Computed values

crystal	symmetry	system	theory	remark	result
ZrTe2	C2/m, no. 12	antimony at the tellurium position (SbTe), 1 in 24	r2SCAN+D3(BJ)	-	lattice constant a 6.913 Å; lattice constant b 3.974 Å; lattice constant c 7.339 Å; mean distance from the doped site to its 3 nearest neighbours 2.871 Å; change in volume per atom -0.299 %
NbCuK2S4	Fddd, no. 70	zinc at the copper position (ZnCu), 1 in 4	r2SCAN meta-GGA	-	lattice constant a 5.554 Å; lattice constant b 13.25 Å; lattice constant c 23.28 Å; mean distance from the doped site to its 4 nearest neighbours 2.371 Å; change in volume per atom 0.905 %
BaCrS2	P4/nmm	Cu substituting for Cr, 1 in 8	r2SCAN meta-GGA	-	lattice constant a 4.597 Å; lattice constant c 9.104 Å; mean distance from the doped site to its 5 nearest neighbours 2.448 Å; change in volume per atom -0.925 %
Zn4CoSc5	P4/mmm, no. 123	mercury at the zinc position (HgZn) (8-fold site), 1 in 16	r2SCAN meta-GGA	-	lattice constant a 3.290 Å; lattice constant c 16.69 Å; mean distance from the doped site to its 8 nearest neighbours 2.942 Å; change in volume per atom 0.809 %
Fe2ScYCGe2	Cm, no. 8	-	GGA-PBEsol	-	lattice constant a 10.37 Å; lattice constant b 3.860 Å; lattice constant c 6.573 Å; density 6.456 g/cm³; mean distance to the nearest neighbour 2.121 Å; β of the conventional cell 128.0 °
keatite (SiO2)	P43212, no. 96	iron at the silicon position (FeSi) (site 1 of 2), 1 in 12	r2SCAN meta-GGA	doubtful	lattice constant a 7.508 Å; lattice constant c 9.164 Å; change in volume per atom 3.211 %
KScTi2O6	C2/c	Sn substituting for Sc, 1 in 4	r2SCAN meta-GGA	-	lattice constant a 9.251 Å; lattice constant b 11.54 Å; lattice constant c 6.432 Å; mean distance from the doped site to its 4 nearest neighbours 2.072 Å; change in volume per atom -0.294 %
GaZn2Rh	P21/m, no. 11	-	r2SCAN meta-GGA	-	lattice constant a 5.203 Å; lattice constant b 4.130 Å; lattice constant c 5.306 Å; density 8.972 g/cm³; mean distance to the nearest neighbour 2.497 Å; β of the conventional cell 99.92 °